Computed values

Calculations on Ga2Te2S (Imm2) with r2SCAN+rVV10 shifted to the HSE06 gap yield a static index of refraction (electronic only) of 2.80, a clamped-ion dielectric permittivity ε(∞) of 7.86, a n(589 nm) of 3.14, a static electronic birefringence of 0.108, a Δn at 589 nm of 0.160 and a threshold energy for direct absorption of 1 per micrometer of 2.51 eV.
Calculations on BaCo(SeO3)2 (Pnma) with r2SCAN+U yield a shear modulus of elasticity of 27.8 GPa, a Young modulus of 71.7 GPa, a transverse contraction ratio of 0.29, a mass density of 4.95 g cm⁻³, a modulus of hydrostatic compression of 50.1 GPa and a universal anisotropy index A^U of 0.93.
Calculations on Ba2Pt4InAs3 (P-4m2) with r2SCAN yield a minimum Pt–As interatomic distance of 2.57 Å, a minimum Pt–In interatomic distance of 2.68 Å and a minimum Ba–Pt interatomic distance of 3.41 Å.
With r2SCAN+rVV10, we obtain for Sr2InSnSe5 (Cmc21) a ρ × λ (worst axis) of 142 ×10⁻¹⁶ Ω m².
Calculations on C4H8N4 (P21/c) with r2SCAN+rVV10 yield an energy spacing of the two uppermost valence bands of 0.00 eV.
With r2SCAN+rVV10, we obtain for Tl2PbSnCl6 (P21/c) a heat of formation of -1.26 eV/atom.
With HSE06, we obtain for Li2Pd3O4 (Immm) a theoretical electronic band gap of 1.86 eV.
Calculations on Ag2Pu2O7 (C2/m) with r2SCAN+U yield a net spin moment of 0.00 Bohr magnetons per atom.
With r2SCAN, we obtain for Ag8Au3 (C2/m) an average Bader charge of Ag of 0.13 e and an average Bader charge of Au of -0.34 e.
Calculations on BaRuZnP (P4/nmm) with r2SCAN yield a minimum Ru–P interatomic distance of 2.32 Å, a dNN(Zn–Zn) of 2.83 Å and a minimum Ba–P interatomic distance of 3.34 Å.
Calculations on Pt2PdIn (P4/mmm) with r2SCAN yield a minimum Pd–In interatomic distance of 2.82 Å and a dNN(Pt–Pt) of 2.82 Å.
Calculations on CsRb2HgF5 (I4/mcm) with r2SCAN yield a heat of formation of -2.44 eV/atom.
Calculations on Sr2(CN2)I2 (C2/m) with r2SCAN+rVV10 yield a CBM effective mass of 0.51 mₑ.
With r2SCAN+rVV10, we obtain for Fr2HgI2Cl2 (P21/m) an occupation n_5d per Hg atom of 10, an occupied Hg 5d band centre relative to the VBM of -5.50 eV, an occupation n_5p per I atom of 5.5, an occupied I 5p band centre relative to the VBM of -0.72 eV, an occupation n_3p per Cl atom of 5.7 and an occupied Cl 3p band centre relative to the VBM of -1.17 eV.
With HSE06, we obtain for Rb2Cd2BiAs (P4mm) a theoretical electronic band gap of 0.38 eV.
Calculations on LaPtAg2 (Cmcm) with r2SCAN yield an interband imaginary permittivity ε″ at 0.5 eV of 41, an interband imaginary permittivity ε″ at 0.75 eV of 31, an interband imaginary permittivity ε″ at 1 eV of 30, an interband imaginary permittivity ε″ at 1.25 eV of 22, an interband imaginary permittivity ε″ at 1.5 eV of 22 and an interband imaginary permittivity ε″ at 2 eV of 17.
With r2SCAN+rVV10, we obtain for FrCuSb2S4 (C2/c) an energy above the convex hull of 9 meV per atom, a mass density of 4.92 g cm⁻³ and an E_form (SOC) of -0.586 eV/atom.
Calculations on Ca5AgGa2 (I4/mcm) with r2SCAN yield a volume-normalised absorption cross-section of a small spherical particle in water over 400–700 nm of 42 μm²/μm³ and a volume-normalised absorption cross-section of a small spherical particle in water over 700–1350 nm of 6.1 μm²/μm³.
With r2SCAN+rVV10, we obtain for La4Y3ScSe8 (R-3m) a free-carrier plasma frequency of 4.91 eV, a r.m.s. Fermi speed of 6.73 ×10⁵ m/s, an electrical resistivity times electron MFP of 14.6 ×10⁻¹⁶ Ω m², a lowest free-carrier plasma energy of 4.81 eV, a highest plasma frequency ωp in any direction of 5.10 eV and a ρλ along the most favorable axis of 13.4 ×10⁻¹⁶ Ω m².
With r2SCAN, we obtain for BaPt2Si (Pnma) a density of states at the Fermi level of 0.27 per eV per atom.
Calculations on La4NiPt3 (Pmm2) with r2SCAN yield a density of states at the Fermi level of 0.74 per eV per atom.
With r2SCAN, we obtain for FeCo4Ni8 (C2/m) a site-resolved magnetic moment (Fe) of 3.02 Bohr magnetons.
With r2SCAN+rVV10, we obtain for Na3AmI6 (C2) an average Bader charge of Na of 0.86 e, an average Bader charge of Am of 1.72 e and an average Bader charge of I of -0.72 e.
With r2SCAN, we obtain for Sr3(PO4)2 (Cmce) a CBM effective mass of 0.51 mₑ.